DFT results

orthorhombic ordered Hf₀.₅Zr₀.₅N (Pmmn, no. 59) / PBE / average DOS within approximately ±0.2 eV of the Fermi level: 0.266 states/eV per atom
tetragonal ordered SrZr₀.₅Hf₀.₅O₃ (I4/m, no. 87) / PBEsol / electron effective mass: 0.65 m_0
hexagonal ZrTiVN (P-6m2, no. 187), -3% biaxial strain parallel to (0001) / r2SCAN / atomic volume: 13.7 A^3/atom
tetragonal PbSiGe₂ (P-4m2, no. 115) / PBE (remark: doubtful: differences from other cells or methods may come from unequal k-meshes, smearings or other settings) / single-crystal elastic constant C44: 35.78 GPa / VRH Poisson's ratio: 0.256 / longitudinal acoustic velocity (polycrystalline average): 3.896 km/s / transverse elastic wave velocity in the polycrystal: 2.232 km/s / elastic-constant Debye temperature TD: 245.4 K
orthorhombic LiNi₃Cu₃Sn (Amm2, no. 38), -2.4% biaxial strain parallel to (100) / MS2 / average DOS within approximately ±0.2 eV of the Fermi level: 0.477 states/eV per atom
trigonal InAgCu₂ (P-3m1, no. 164) / PET-OMat-S (machine-learned potential) / single-crystal elastic constant C44: 32.22 GPa / VRH Poisson's ratio: 0.393 / longitudinal acoustic velocity (polycrystalline average): 3.522 km/s / transverse elastic wave velocity in the polycrystal: 1.477 km/s / elastic-constant Debye temperature TD: 195.0 K
tetragonal CoPd₃Ni₂Si₃ (I-4m2, no. 119) / PBEsol / unit-cell edge length a: 3.908 angstrom / c-axis length: 16.51 angstrom / theoretical density: 7.636 g/cm3 / ⟨dNN⟩: 2.384 angstrom
tetragonal ZnPb₃O₄ (P4mm, no. 99), uniaxially strained by +1% along [100] / r²SCAN+rVV10 / atomic volume: 17.9 A^3/atom
monoclinic VPtS₂Se₂ (P2/m, no. 10) / LDA (VWN) / total magnetic moment per atom: 0.19 μB/atom
orthorhombic PtNi₅Si₃ (Amm2, no. 38), +1.2% biaxial strain parallel to (001) / PBEsol / atomic volume: 11.7 A^3/atom
monoclinic GaAl₅As₆ (Cm, no. 8), uniaxially strained by +1% along [100] / PET-OMAD-S (machine-learned potential) / atomic volume: 23.0 A^3/atom
2H-MoTe₂ (P6₃/mmc, no. 194) / optB88-vdW / calculated VBM–CBM gap: 0.72 eV [measured: band gap = 1.04 eV (unstrained, layered flake in photodetector)]
orthorhombic Ag₅CuSn₂ (Pmm2, no. 25), under biaxial strain of -3% in the (010) plane, other dimensions fixed / PBE / average DOS within approximately ±0.2 eV of the Fermi level: 0.268 states/eV per atom / mean in-plane stress (negative in compression): -6.574 GPa
tetragonal ordered RbIn₀.₅Ga₀.₅Se₂ (I-42m, no. 121) / mBJ / directionally averaged hole effective mass (harmonic mean): 0.839 m_0
tetragonal Ti₂PtZn (P4mm, no. 99) / LDA / average DOS within approximately ±0.2 eV of the Fermi level: 0.637 states/eV per atom / mean Fermi speed: 3.157 10⁵ m/s
L12 LaSn3 (Pm-3m), +0.75% uniaxial strain along [001] / r2SCAN (remark: doubtful) / average DOS within approximately ±0.2 eV of the Fermi level: 0.565 states/eV per atom